Simulation summary

HISS predicts that the Al5P3As2(1 0 0) surface (space group C2) (slab thickness = 8.8 Å) has a theoretical Eg of 1.22 eV.
HISS gives Zn2WO4 (space group C2/c) a theoretical Eg of 2.13 eV.
r2SCAN predicts that the Au6InSn3(1 1 0) surface (space group Cmc21) (slab thickness = 13.9 Å) has a theoretical Eg of 0.00 eV.
HSE06 predicts that BeHg2PbS4 (space group P-42m) has a theoretical Eg of 0.89 eV.
LDA gives a thin film exposing the (100) face of chromium phosphide (approx. thickness 9 Å, Mo instead of the outermost Cr) a theoretical Eg of 0.00 eV.
HSE06 predicts that Ti3Cu2Ga (space group P4/mmm) has a theoretical Eg of 0.00 eV.
rVV10 predicts that a nanosheet of MoReSe4 (space group Pmmn) (layer count 1) has a theoretical Eg of 0.00 eV.
PBEsol predicts that the LaCrOSe2(0 1 0) surface (space group C2/m) (slab thickness = 5.8 Å) has a theoretical Eg of 0.00 eV.
r2SCAN gives the (010) surface of La2ZnIrO6 (space group P21/c) (11.5 Å film) (remark: doubtful: the gap is so narrow that the bands may be crossed or inverted) a theoretical Eg of 0.13 eV.
PBEsol gives a (110) film of ZnAl3 (about 8 Å thick ({100} on the underlying cubic axes)) a theoretical Eg of 0.00 eV.
HSE06 predicts that the SrRhNiGa2(1 0 0) surface (space group I-4m2) (slab thickness = 8.2 Å) has a theoretical Eg of 0.00 eV.
HSE06 gives the Zr2NiP2(11-20) surface (space group P63/mmc) (slab thickness = 7.5 Å) a theoretical Eg of 0.00 eV.
HSE06 predicts that the HgAlSCl(11-20) surface (space group P3m1) (slab thickness = 5.4 Å) has a theoretical Eg of 3.33 eV.
SCAN gives CoNiB2 (space group Amm2) a theoretical Eg of 0.00 eV.
HSE06 predicts that In2B2PAs3 (space group Cm) has a theoretical Eg of 0.45 eV.
HSE06+D3(BJ) gives a sheet of VSnSSe3 (space group Pm) (1 layer) (remark: doubtful) a theoretical Eg of 0.32 eV.
HSE06 gives the Ba2OsH6(1 1 1) surface (space group Fm-3m) (slab thickness = 9.2 Å) a theoretical Eg of 2.40 eV.
HSE12s gives CdHg2SeTe2 (space group Cmc21) a theoretical Eg of 0.54 eV.
r2SCAN gives the In2AlSb3(1 0 0) surface (space group Pmmn) (slab thickness = 7.5 Å) a theoretical Eg of 0.00 eV.
HSE06+D3 gives CaOCl (space group C2/m) a theoretical Eg of 5.16 eV.
HSE12s+SOC predicts that the Sr2HfS4(1 0 0) surface (space group Pbam) (slab thickness = 18.2 Å) has a theoretical Eg of 2.46 eV.
HSE06 predicts that the (11-20) surface of Ca2LaAg2Ge2 (space group R-3m) (11.4 Å film) has a theoretical Eg of 0.00 eV.
PBEsol gives a thin film exposing the (100) face of Ir2CoNi (approx. thickness 7 Å, Ru instead of the outermost Co) a theoretical Eg of 0.00 eV.
HSEsol predicts that Ga5NPAs3 (space group Cm) has a theoretical Eg of 0.55 eV.
LDA predicts that MgPt2In (space group I4/mmm) has a theoretical Eg of 0.00 eV.
PBEsol gives the LaRuNAs(1 0 0) surface (space group P4/nmm) (slab thickness = 8.1 Å) a theoretical Eg of 0.00 eV.
TASK predicts that a nanosheet of cobalt(II) telluride (space group P4/nmm) (N = 3 layers) has a theoretical Eg of 0.00 eV.
HISS gives LaPd4Sn2 (space group P42/mnm) a theoretical Eg of 0.00 eV.
HSE06+D3(BJ) predicts that a nanosheet of Sb6S4Se2Te3 (space group Cm) (N = 2 layers) has a theoretical Eg of 0.66 eV.
HSE06 gives In2GaAlTe4 (space group I-42m) a theoretical Eg of 0.25 eV.
r²SCAN+D3(BJ)-ATM gives the MgZnTe2(0 1 0) surface (space group Pna21) (slab thickness = 17.7 Å) a theoretical Eg of 2.76 eV.
HSEsol gives Zr8Ir5RhCo2 (space group Cm) a theoretical Eg of 0.00 eV.